a-In–Ga–Zn–O with cation ratio In:Ga:Zn = 3:1:2, In atom (bonded to 6 O; to 5 O without the defect; 2.59 Å from the defect) at interstitial H (charge -1; as a hydroxyl; nearest metals In at 2.6 Å, In at 2.7 Å, In at 3.0 Å, In at 3.0 Å and In at 3.1 Å) by DFT-r2SCAN (remark: not checked against measurements; a learned potential made the glass; the structure isn't a minimum in HSE06; it may ionize in a larger cell; metals trap two of the electrons, and in HSE06 such forms are almost never as stable as charge +1; includes a lasting rearrangement of the glass; without the cell's charged background, about 0.2 eV higher per unit of positive charge; with the core hole its sign may differ) => In 1s BE shift (initial state only) vs. mean In BE of the defect-free film 0.40 eV, In 1s BE shift (initial state only, same atom, defective minus pristine) 0.10 eV
C₂H₄* on Mo(321) by RPBE//rev-vdW-DF2 (remark: the same calculation in rev-vdW-DF2 missed its lab check) => adsorption energy (negative values indicate binding) -0.79 eV, formation energy referenced to gas-phase CH₄ and H₂ 1.63 eV
atomic F adsorbed on α-cristobalite SiO2(101) with 4.9 OCH3 per nm², coverage 0.61 per nm² by HSE06-D3//r2SCAN+rVV10 (remark: not checked against measurements; distant slab atoms move, so it may depend on the cell's size; at best metastable, as a reacted form is lower in r2SCAN+rVV10) => E_ads (negative for stable adsorption) -1.00 eV, adsorption energy relative to ½ F₂ -0.23 eV
H-covered Si0.5Ge0.5(001)-2×1, strained to the lattice of Si (−2.0%), reaction Si2H6(g) + H* → SiH3* + SiH4(g) (exchange with a surface group; the molecule's Si atom gives one of its own H atoms to the leaving group, and takes the surface's) at a surface Si atom, 2.36 nm² cell by RPBE//r2SCAN+rVV10 (remark: not checked against measurements; one random arrangement of the alloy) => E_ads before reaction (negative = bound) 0.39 eV, energy change on going from the separated reactants to the separated products -0.11 eV, reaction energy excluding product desorption (separated reactants to adsorbed products) 0.07 eV, product desorption energy -0.18 eV
hcp Co, Nb substitutional by RPBE (remark: this method missed its lab check) => change in defect formation energy at -1.5% volumetric strain under hydrostatic deformation 111 meV, change in defect formation energy at +1.5% volumetric strain under hydrostatic deformation -107 meV, ΔE_f at -2% biaxial strain in the (001) plane 224 meV, ΔE_f at +2% biaxial strain in the (001) plane -211 meV, strain-induced shift in formation energy, uniaxial stress along [100], ε = -1% 31 meV, strain-induced shift in formation energy, uniaxial stress along [100], ε = +1% -30 meV
Si(100)-(2×1), with one H on each dimer atom, reaction [C4H10O3P]* + Ru(tmm)(CO)3 → [C4H10O3P]Ru(tmm)(CO)2* + CO (Ru(tmm)(CO)3 = tricarbonyl(trimethylenemethane)ruthenium) at a full inhibitor layer of butylphosphonic acid (bound by BuPO3H2 + H* → PC4H10O3* + H2; 5.1 per nm²), 1.18 nm² cell by optB88-vdW//r2SCAN+rVV10 (remark: not checked against measurements; from a constrained structure, not a true saddle) => transition-state energy relative to the separated reactants 5.47 eV, activation barrier relative to the adsorbed state 6.08 eV
amorphous InGaZnO4 with 6.9 OH per nm², reaction O-H* + Si(OEt)4 → O-Si(OEt)3* + EtOH (first ligand exchange), 1.16 nm² cell by HSE06-D3(BJ)//r2SCAN+rVV10 (remark: not checked against measurements; one patch of a glass that a learned potential made) => energy change on going from the separated reactants to the separated products -1.23 eV, reaction energy from separated reactants to separated products, best site found -1.28 eV, reaction energy excluding product desorption (separated reactants to adsorbed products) -1.93 eV, product desorption energy 0.70 eV
Co substituting for Si at the B20 CoSi(001)/O-terminated α-quartz SiO₂(0001) coincidence interface, interface supercell with 8:7 surface cells, twist 0°, SiO₂ strain components 2.9% and 1.8%, 1 antisite atom per 1.54 nm² by RPBE (remark: not checked against measurements; an idealized interface, with no sites tried inside the SiO2; the partner has distorted; the host has moments that may be an artifact; the interface was relaxed in a higher electronic state) => E_seg,min (from a substitutional site in bulk CoSi, negative if bound) -0.42 eV